ordered Sn0.375Si0.125Ge0.5 (space group P-43m)
functional: DFT (PBE)
density of states within about 0.4 eV of the Fermi level: 0.070 states/eV per atom
shear modulus (Hill average): 33.16 GPa
Young's modulus (Hill average): 81.62 GPa
energy of mixing from SnGe and SiGe in the F-43m structure: 32.11 meV/atom

FeNiI2Br2, 2D form
functional: DFT (PBEsol)
density of states within about 0.4 eV of the Fermi level: 0.719 states/eV per atom
spin polarisation near the Fermi level: -71.00 %
largest spin moment on one atom: 3.359 μB

α-zirconium (space group P63/mmc), neutral carbon interstitial, simulation box of 36 atoms
functional: rSCAN
density of states within about 0.4 eV of the Fermi level: 0.892 states/eV per atom

TaMoCo6 (space group P4/mmm)
functional: DFT (PBE)
density of states within about 0.4 eV of the Fermi level: 0.908 states/eV per atom

Ir2PtNiSi4 (space group Pm), antimony-on-silicon substitution (site 2 of 4), on 1 of 16 sublattice sites
functional: vdW-DF2
density of states within about 0.4 eV of the Fermi level: 0.266 states/eV per atom

Zr2AlC MAX phase (space group P63/mmc)
functional: LAK
density of states within about 0.4 eV of the Fermi level: 0.312 states/eV per atom

SnPtS2Te2 (space group P2/m), bromine-on-tellurium substitution, x_Br = 12.5%
functional: optB88-vdW
density of states within about 0.4 eV of the Fermi level: 0.315 states/eV per atom

AuAg3Cu8Sn4 (space group Cm), platinum-on-silver substitution (next to 1 Ag, 7 Cu and 4 Sn), on 1 of 6 sublattice sites
functional: DFT (PBE)
density of states within about 0.4 eV of the Fermi level: 0.305 states/eV per atom

Sc6VTe2 (space group P-62m)
functional: r2SCAN meta-GGA
density of states within about 0.4 eV of the Fermi level: 0.667 states/eV per atom

spinel cobalt orthosilicate
functional: DFT (PBE)
density of states within about 0.4 eV of the Fermi level: 0.586 states/eV per atom
spin polarisation near the Fermi level: -98.52 %
largest spin moment on one atom: 2.531 μB
experimental value: Co2SiO4 (olivine, Pnma): ordered moment 3.37 μB (single crystal, for Co, 2.5 K, Co2 site (x,1/4,z), total moment, single-crystal neutron diffraction)

rock-salt InSe (space group Fm-3m), Cd substituting for In, 1 in 16
functional: DFT (PBEsol)
density of states within about 0.4 eV of the Fermi level: 0.418 states/eV per atom

CdBe4Au3 (space group R3), Zn substituting for Be (13-fold site), 25% Zn
functional: DFT (PBE)
density of states within about 0.4 eV of the Fermi level: 0.226 states/eV per atom

NbMoSe2S2 (space group P-6m2), Bi substituting for S, 5.56% Bi
functional: r2SCAN+D3(BJ)-ATM
density of states within about 0.4 eV of the Fermi level: 0.381 states/eV per atom

tricobalt tetrasulfide (space group I41/amd)
functional: AM05
density of states within about 0.4 eV of the Fermi level: 0.598 states/eV per atom

Hf2Zr2TiAlN6 (space group C2)
functional: DFT-LDA
density of states within about 0.4 eV of the Fermi level: 0.270 states/eV per atom

TiTaSi4 (space group Amm2), neutral silicon vacancy defect (site 2 of 4), simulation box of 30 atoms
functional: DFT (PBEsol)
density of states within about 0.4 eV of the Fermi level: 0.317 states/eV per atom

Si2CGe (space group P-4m2)
functional: DFT (PBE)
density of states within about 0.4 eV of the Fermi level: 0.202 states/eV per atom

fluorite-type cobalt disilicide
functional: PW91
density of states within about 0.4 eV of the Fermi level: 0.362 states/eV per atom

WTi3Si2Ge2 (space group Pm)
functional: r2SCAN meta-GGA
density of states within about 0.4 eV of the Fermi level: 0.540 states/eV per atom

Sn2Cu5Te7 (space group C2), indium-on-copper substitution (site 2 of 3), x_In = 20%
functional: PBE+D3
density of states within about 0.4 eV of the Fermi level: 0.336 states/eV per atom

Ru6Ga5Al (space group Pmmm), copper-on-ruthenium substitution (next to 8 Ga), x_Cu = 16.7%
functional: DFT (PBE)
remark: doubtful
density of states within about 0.4 eV of the Fermi level: 0.504 states/eV per atom

TaMoN2 (space group P3), neutral tantalum vacancy defect (3-fold site), simulation box of 36 atoms
functional: r2SCAN meta-GGA
density of states within about 0.4 eV of the Fermi level: 0.400 states/eV per atom

TaWS2Se2 (space group P-6m2), niobium-on-tantalum substitution, on 1 of 4 sublattice sites
functional: DFT (PBE)
remark: doubtful
density of states within about 0.4 eV of the Fermi level: 0.375 states/eV per atom

CuPt-type GaAs0.5Sb0.5, aluminum-on-gallium substitution (next to 3 As and 1 Sb), on 1 of 14 sublattice sites
functional: DFT (PBEsol)
density of states within about 0.4 eV of the Fermi level: 0.039 states/eV per atom